[optB88-vdW//rev-vdW-DF2] CpTiCl3* + AlCl2* → CpTiCl2* + AlCl3* on the Al-terminated γ-TiAl(110) surface (remark: this method puts whole depositions too far uphill): reaction energy (each species adsorbed separately) = -0.93 eV
[r2SCAN+rVV10] pristine Ru(0001), reaction Ru(cymene)(chd) → C16H21Ru* + H* (by C-H scission; Ru(cymene)(chd) = (1,3-cyclohexadiene)(p-cymene)ruthenium) at a full inhibitor layer of bis(dimethylamino)dimethylsilane (bound by SiMe2(NMe2)2 → SiC6H17N2* + ½ H2; 1.9 per nm²), less one molecule per cell,, 1.57 nm² cell (remark: not checked against measurements; a spectator ligand has slipped on or left its metal): reaction energy (from the separated reactants to the adsorbed products) = -1.72 eV
[ωB97M-V//r2SCAN+rVV10] H/Si(100)-(2×1) at one H per dimer atom, reaction Si-H* + Hf(NEtMe)4 → Si-Hf(NEtMe)3* + HNEtMe (Hf(NEtMe)4 = tetrakis(ethylmethylamido)hafnium), 1.18 nm² cell (remark: not checked against measurements): reaction energy (from the separated reactants to the adsorbed products) = -0.74 eV, reaction energy (from the separated reactants to the separated products) = -0.33 eV, desorption energy of the gaseous product = 0.41 eV
[rev-vdW-DF2//r2SCAN+rVV10] bare Mo(110), reaction [C5H14NSi]* + Mo(NMe2)4 → NMe2* + [C5H14NSi]Mo(NMe2)3* (Mo(NMe2)4 = tetrakis(dimethylamido)molybdenum) at a full inhibitor layer of (dimethylamino)trimethylsilane (bound by SiMe3(NMe2) → SiC5H14N* + ½ H2; 2.0 per nm²), 1.54 nm² cell (remark: not checked against measurements): reaction energy (from the separated reactants to the adsorbed products) = 0.55 eV
[RPBE//rev-vdW-DF2] the reaction H2* → 2 H* on Si-terminated tetragonal WSi2(112) (remark: not checked against measurements): reaction energy (each species adsorbed separately) = -1.06 eV
[r2SCAN+rVV10//rev-vdW-DF2] the reaction Al(N(CH3)2)2(EtCp)* → Al(N(CH3)2)(EtCp)* + N(CH3)2* on Al/Ir-terminated IrAl(110) (remark: this method puts whole depositions too far uphill): reaction energy (each species adsorbed separately) = -0.01 eV
[rev-vdW-DF2] elementary step CH2CHCH* + O* → CH2CCH* + OH* on Cu(111) (remark: not checked against measurements): reaction energy (each species adsorbed separately) = -0.17 eV
[rev-vdW-DF2] the reaction SiH2F2* → SiH2F* + F* on Si-terminated hexagonal MoSi2(10-11) (remark: not checked against measurements; the surface itself rearranges; a pose with a barely broken bond is lower): reaction energy (each species adsorbed separately) = -0.35 eV
[rev-vdW-DF2] surface reaction cyclo[CH2CH2CH2CH2CH2](ads) → cyclo[CH2CH2CH2CH2CH](ads) + H(ads) on Ir(111) (remark: not checked against measurements): reaction energy (each species adsorbed separately) = -0.14 eV
[RPBE//rev-vdW-DF2] cyclo[CH(SiI)CHCHCHCH]* → cyclo[CH(Si)CHCHCHCH]* + I* on the Si-terminated (110) surface of Mo3Si (remark: not checked against measurements): reaction energy (each species adsorbed separately) = -0.36 eV
[rev-vdW-DF2] rearrangement of adsorbed Ta(CH3O)3(NH3) to adsorbed Ta(CH3OH)(CH3O)2(NH2) on the N-terminated (10-11) surface of ε-TaN (remark: this method puts whole depositions too far uphill): reaction energy (each species adsorbed separately) = 0.49 eV
[r2SCAN+rVV10] methylated amorphous SiO2 (a model of SiOCH), with 2.8 Si-CH3 and 1.4 OH per nm², reaction O-[C3H9Si]* + Ta(NMe2)5 → O-Ta(NMe2)4* + [C3H9Si]NMe2 (Ta(NMe2)5 = pentakis(dimethylamido)tantalum) at a full inhibitor layer of (dimethylamino)trimethylsilane (bound by SiMe3(NMe2) + H* → SiC3H9* + C2H7N; 0.7 per nm²), 1.45 nm² cell (remark: not checked against measurements; one patch of a glass that a learned potential made; the slab may have a lower form): reaction energy (from the separated reactants to the adsorbed products) = -0.59 eV
[optB88-vdW//r2SCAN+rVV10] pristine W(110), reaction HfCl4 → HfCl3* + Cl* at a full inhibitor layer of pyridine (bound by pyridine → C5H4N* + ½ H2; 4.7 per nm²), less one molecule per cell,, 1.48 nm² cell (remark: not checked against measurements; the inhibitors move aside, over an unknown barrier): reaction energy (from the separated reactants to the adsorbed products) = -0.84 eV
[ωB97M-V//r2SCAN+rVV10] F-terminated m-HfO2(-111) (18.3 F nm⁻²), ligand transfer F* + Si(CH3)4 → CH3* + SiF(CH3)3, which hands CH3 to a top Hf atom (originally bonded to 5 F and 3 O), 1.31 nm² cell (remark: not checked against measurements; other bonds change too; the product has a lower form; the starting site has a lower form; the surface is metastable, as it has a lower form): reaction energy (from the separated reactants to the separated products) = 1.51 eV, desorption energy of the gaseous product = 1.39 eV
[RPBE//rev-vdW-DF2] *Al(N(CH3)2)3F → *Al(N(CH3)2)2F + *N(CH3)2 on Al3Ti(110) (Al-terminated) (remark: this method puts whole depositions too far uphill): reaction energy (each species adsorbed separately) = -1.09 eV
[rev-vdW-DF2] surface dissociation step NH2* + * → NH* + H* on Co/Si-terminated CoSi2(110) (remark: not checked against measurements): reaction energy (each species adsorbed separately) = 0.11 eV